Computed values

Q: What does r2SCAN meta-GGA give for Cu3Ag (space group P4/mmm, tetragonal)?
A: The average atomic basin volume of copper from Bader analysis is 11.9 Å³ and the average atomic basin volume of silver from Bader analysis is 15.9 Å³.

Q: What does r2SCAN meta-GGA give for Ta2Fe3Pt4 (space group C2/m, monoclinic)?
A: The density of electronic states at εF is 0.52 per eV per atom.

Q: What does r2SCAN meta-GGA give for Cu6ZrWS8 (space group F-43m, cubic)?
A: The pressure derivative of the band gap is 16.4 meV/GPa, the calculated slope of Eg versus the natural logarithm of volume is -0.70 eV and the modulus of hydrostatic compression is 42.7 GPa.

Task: estimate the r2SCAN meta-GGA result for Hf2Mn (space group C2/m, monoclinic).
Answer: N(EF) with SOC 0.70 per eV per atom and cohesive energy per atom with spin-orbit coupling (SOC) 5.11 eV atom⁻¹

Q: What does r2SCAN+rVV10 give for Hg2SeBrCl (space group C2/m, monoclinic)?
A: The electron effective mass along b is 0.20 mₑ, the conduction-band effective mass 10° off the bc-plane normal is 0.31 mₑ and the electron m* at 10° relative to the c axis is 0.51 mₑ.

Q: What does HSE06 hybrid DFT give for C7H6CuIN4 (space group C2, monoclinic)?
A: The calculated Eg is 2.87 eV.

Task: estimate the r2SCAN meta-GGA result for Ag5ScF8 (space group C2, monoclinic).
Answer: EFG tensor eigenvalue Vzz for Sc -1.14 ×10²¹ V/m², asymmetry parameter of the electric field gradient at Sc 0.49, unsigned quadrupole coupling constant (QCC) of Sc 6.04 MHz and highest-frequency Sc NQR line 1.26 MHz

Q: What does r2SCAN meta-GGA give for Sr8PdPt2 (space group C2/m)?
A: The per-atom electron population of the occupied Pd(4d) states is 9.8, the EF-referenced center of mass of the occupied Pd 4d partial DOS is -3.02 eV, the per-atom electron population of the occupied Pt(5d) states is 9.6 and the EF-referenced center of mass of the occupied Pt 5d partial DOS is -2.88 eV.

Q: What does r2SCAN meta-GGA give for SrCu4Ag (space group F-43m, cubic)?
A: The ΔEf is 0.00 eV atom⁻¹.

Q: What does r2SCAN meta-GGA give for Ca2Pd3ZnAl4 (space group P-4m2)?
A: The bulk resistivity times mean free path along the axis where the product is largest is 19.1 ×10⁻¹⁶ Ω m².

Task: estimate the r2SCAN meta-GGA result for CoZr6Cl15 (space group Im-3m, cubic).
Answer: electron effective mass 1.60 mₑ

Q: What does r2SCAN meta-GGA give for Y2Ni4ZnSn3 (space group P-4m2, tetragonal)?
A: The Ni–Sn nearest-neighbor distance is 2.45 Å, the Ni–Zn nearest-neighbor distance is 2.48 Å and the Y–Sn nearest-neighbor distance is 3.24 Å.

Q: What does r2SCAN+rVV10 give for SnSiO3 (space group R-3)?
A: The stiffness coefficient c15 is -8.6 GPa.

Task: estimate the r2SCAN meta-GGA result for Mg5NiAu6 (space group Immm, orthorhombic).
Answer: average atomic basin volume of magnesium from Bader analysis 5.6 Å³, average atomic basin volume of nickel from Bader analysis 12.1 Å³ and average atomic basin volume of gold from Bader analysis 26.8 Å³

Q: What does r2SCAN meta-GGA give for FrBe4As3 (space group P4/mmm, tetragonal)?
A: The effective mass of conduction electrons within the a–b plane is 0.32 mₑ and the electron effective mass me* along the c direction is 0.53 mₑ.

Task: estimate the r2SCAN+rVV10 result for C5H8N6O (space group P21/c, monoclinic).
Answer: formation energy relative to the convex hull 126 meV per atom, cohesive energy of the solid 4.66 eV atom⁻¹ and volumetric mass density 1.44 g/cm³

Task: estimate the r2SCAN meta-GGA result for La4Sn5Ge2 (space group P2/m, monoclinic) (remark: metallic, and in good metals electrons carry most of the heat).
Answer: Pugh ratio (K/G) 1.95, longitudinal wave velocity 3.87 km s⁻¹, vt 2.14 km s⁻¹, average sound velocity 2.38 km s⁻¹, TD 232 K and glass limit of κ_lat 0.48 W/mK

Q: What does r2SCAN meta-GGA give for LaPt4In4 (space group P63/mmc, hexagonal)?
A: The real part of the dielectric constant at a wavelength of 633 nm is -4.5 and the optical dielectric constant (imaginary part, 633 nm) is 13.

Task: estimate the r2SCAN meta-GGA result for Y5PtS4 (space group I4/mmm, tetragonal).
Answer: N(EF) with SOC 0.42 per eV per atom and cohesive energy per atom with spin-orbit coupling (SOC) 5.78 eV atom⁻¹

Task: estimate the r2SCAN+rVV10 result for Rb2K2ZnSb2 (space group R-3m).
Answer: average partial charge on rubidium by Bader partitioning 0.73 e, average partial charge on potassium by Bader partitioning 0.76 e, average partial charge on zinc by Bader partitioning -0.13 e and average partial charge on antimony by Bader partitioning -1.42 e

Q: What does r2SCAN meta-GGA give for Y6C2SeS3 (space group C2/m)?
A: The real part of the dielectric constant at a wavelength of 633 nm is 5.2 and the optical dielectric constant (imaginary part, 633 nm) is 4.1.

Task: estimate the r2SCAN+rVV10 result for CsRbTlBi (space group Imm2, orthorhombic).
Answer: spectral position of the reflectivity minimum 630 nm and reflectivity at the bottom of the spectral dip 27 %

Task: estimate the r2SCAN meta-GGA result for LiBaYO3 (space group Cmcm, orthorhombic).
Answer: formation energy relative to the convex hull 0.0 meV per atom, cohesive energy of the solid 5.77 eV atom⁻¹ and volumetric mass density 5.32 g/cm³

Task: estimate the r2SCAN+rVV10 result for C10H21NO7Zn (space group P-1, triclinic).
Answer: electron effective mass 11.00 mₑ

Q: What does r2SCAN+rVV10 give for TeSe (space group Fm-3m, cubic)?
A: The stiffness coefficient c11 is 114 GPa, the stiffness coefficient c12 is 44.9 GPa and the stiffness coefficient c44 is 3.1 GPa.

Task: estimate the r2SCAN meta-GGA result for Zr6AuBi (space group I4/mmm).
Answer: average atomic basin volume of zirconium from Bader analysis 20.3 Å³, average atomic basin volume of gold from Bader analysis 27.8 Å³ and average atomic basin volume of bismuth from Bader analysis 30.0 Å³

Task: estimate the r2SCAN meta-GGA result for Rh6PtZn (space group C2/m, monoclinic).
Answer: EFG tensor eigenvalue Vzz for Zn -0.51 ×10²¹ V/m², asymmetry parameter of the electric field gradient at Zn 0.57, unsigned quadrupole coupling constant (QCC) of Zn 1.49 MHz and highest-frequency Zn NQR line 0.424 MHz

Q: What does r2SCAN meta-GGA give for FeCo3 (space group Imma)?
A: The intensity reflection coefficient at 450 nm is 52 %, the intensity reflection coefficient at 550 nm is 52 %, the intensity reflection coefficient at 633 nm is 50 % and the intensity reflection coefficient at 650 nm is 51 %.

Q: What does r2SCAN meta-GGA give for NiCoTe2 (space group Ibam, orthorhombic) (remark: With all its spins parallel, the crystal lies 9.7 meV per spin above this order in r2SCAN+rVV10, which is far less than in the model. So its spins don't follow the model, and none of these values can be relied on)?
A: The mean local plus induced spin moment per Co atom is 2.11 μB.

Q: What does r2SCAN meta-GGA give for ordered SrIn0.25Ga0.75 (space group Pmm2, orthorhombic)?
A: The unscreened Drude plasma energy is 2.78 eV, the minimum unscreened plasma energy over polarizations is 1.25 eV, the first (lowest) plasmon energy is 10.43 eV, the −Re(ε)/Im(ε) at a wavelength of 633 nm is 0.10, the solar absorptance αs (opaque) is 51 % and the fraction of daylight transmitted by a 10-nm-thick film is 39 %.

Q: What does r2SCAN meta-GGA give for TaMnIrAl (space group F-43m)?
A: The stiffness coefficient c11 is 432 GPa, the stiffness coefficient c12 is 164 GPa and the stiffness coefficient c44 is 149 GPa.

Task: estimate the r2SCAN meta-GGA result for NaCeRhH6 (space group F-43m, cubic).
Answer: ħω_p 2.14 eV, RMS Fermi velocity 2.62 ×10⁵ m/s and product of electrical resistivity ρ and carrier mean free path λ 29.0 ×10⁻¹⁶ Ω m²